Calculated properties

CaLaMgO6W in Cm, monoclinic
functional: DFT (PBEsol)
density of states within about 0.2 eV of the Fermi level: 0.478 states/eV per atom
shear modulus (Hill average): 47.26 GPa
Young's modulus (Hill average): 127.5 GPa
Poisson's ratio (Hill average): 0.348
longitudinal speed of sound in a polycrystal: 5.795 km/s
transverse speed of sound in a polycrystal: 2.794 km/s

Ca3In2Mg3 in P-62m, hexagonal
functional: DFT (PBEsol)
volume: 28 Å³ per atom

aluminum oxychloride in Pmmn, orthorhombic
functional: r2SCAN+D3(BJ)
lowest optical phonon at the zone centre (negative if imaginary): 132.0 cm⁻¹
mean lattice thermal conductivity at 300 K: 21.61 W/(m K)
mean lattice thermal conductivity at 300 K with a single isotope of each element: 22.31 W/(m K)

wurtzite zinc selenide in P63mc, hexagonal, (10-10) in-plane biaxial strain of -1.5%
functional: Stillinger-Weber (force field)
energy relative to the unstrained cell: 3.407 meV/atom
mean in-plane stress, positive in tension: -1.625 GPa

Br5InK2 in C2, monoclinic
functional: PET-MAD-S 1.6 (machine-learned potential)
volume: 40 Å³ per atom

Cs2I3K in P-3m1, trigonal
functional: PET-MAD-S 1.6 (machine-learned potential)
remark: without LO-TO splitting
highest zone-center phonon: 111 cm⁻¹

CdPb6Se7 in I4/mmm, tetragonal, (110) in-plane biaxial strain of -1%
functional: hybrid DFT (HSE06)
strain normal to the (110) plane: 0.210 %

In3NbS4 in I-43m, cubic
functional: hybrid DFT (HSE06)
calculated band gap: 2.6 eV

LaSb2SrZn2 in P-3m1, trigonal
functional: DFT (r2SCAN)
resistivity from phonons at 300 K (in the basal plane): 80.53 μΩ cm
resistivity from phonons at 300 K (along c): 72.56 μΩ cm
electron-phonon coupling constant λ: 0.616
electrons' mean free path at 300 K: 3.271 nm

AlMoN2Ti2 in Imm2, orthorhombic
functional: MS0
volume: 12 Å³ per atom

CaTiSnO5 in C2/c
functional: DFT (PBEsol)
formation energy: -2.5 eV per atom

Ag5Hf in P4/mmm, tetragonal, (001) in-plane biaxial strain of -1%
functional: PBEsol+SOC
density of states within about 0.2 eV of the Fermi level: 0.531 states/eV per atom

CdCrF6In in P312, trigonal, fixed MoCdInF6 cell
functional: MS-PBEl
largest spin moment on one atom: 2.871 μB

BiSeO in I4/mmm
functional: SCAN
hole mass (harmonic mean over directions): 0.609 m_e

CoRuScZr in P4mm, tetragonal, (100) in-plane biaxial strain of +2.4%
functional: WC
density of states within about 0.2 eV of the Fermi level: 0.462 states/eV per atom
mean Fermi velocity: 3.219 10⁵ m/s

Br6Cs2KMo in Fm-3m, cubic
functional: PBEsol+SOC
largest spin moment on one atom: 2.406 μB
largest orbital moment on one atom, in size: 0.024 μB

C2GaNb3 in P63/mmc, hexagonal
functional: rVV10
calculated band gap: 0.0 eV

CN2TiV2 in P3m1, trigonal
functional: hybrid DFT (HSE06)
elastic Debye temperature: 952.0 K

Al2In3P3Sb2 in Imm2, orthorhombic
functional: MACE-MPA-0 (machine-learned potential)
bulk modulus: 62 GPa

Ag2BeSe3SnTe in P1, triclinic
functional: SOGGA
volume: 25 Å³ per atom

HfMoN2 in Pnnm
functional: PET-MAD-S 1.6 (machine-learned potential)
formation energy: -1.1 eV per atom

Ag2CaP2Sr in P-3m1, trigonal
functional: PET-OMAD-S (machine-learned potential)
lowest optical phonon at the zone centre (negative if imaginary): 70.34 cm⁻¹

CNbZr in P3m1, trigonal
functional: DFT (r2SCAN)
formation energy: -0.6 eV per atom

normal spinel Mg2SnO4 in Fd-3m
functional: DFT (r2SCAN)
lattice constant a: 8.567 Å
density: 4.888 g/cm³
mean distance to the nearest neighbour: 2.002 Å
shortest distance from Sn to another atom: 1.972 Å
lab value: a = 8.58 Å (spinel), density = 4.74 g/cm³

CHf3N2 in P-62m, hexagonal
functional: DFT (r2SCAN)
density: 12.97 g/cm³
mean distance to the nearest neighbour: 2.314 Å
lattice constant a: 5.433 Å
lattice constant c: 2.882 Å
mean distance from the Hf site to its 6 nearest neighbours: 2.314 Å

WPt2Cu in P4/mmm
functional: DFT (PBEsol)
density of states within about 0.2 eV of the Fermi level: 0.458 states/eV per atom
mean Fermi velocity: 5.508 10⁵ m/s
shear modulus (Hill average): 119.8 GPa
Young's modulus (Hill average): 311.1 GPa
elastic constant C11: 461.1 GPa
elastic constant C12: 124.8 GPa

Ga3In2N7Sc2 in R3m, rhombohedral
functional: r2SCAN+D3(BJ)-ATM
volume: 11 Å³ per atom

BS3Y in C2/m, monoclinic
functional: evGW0@r2SCAN
calculated band gap: 2.8 eV

BaTa2S6 in P-31m
functional: hybrid DFT (HSE06)
calculated band gap: 2.4 eV

LuMn2Si2 in I4/mmm, tetragonal
functional: DFT (PBEsol)
volume: 15 Å³ per atom

InGa4PAs4 in R3m
functional: GFN1-xTB (tight binding)
lowest optical phonon at the zone centre (negative if imaginary): 21.98 cm⁻¹

Sc3AlO in P63/mmc
functional: MS-PBEl
density of states within about 0.2 eV of the Fermi level: 1.043 states/eV per atom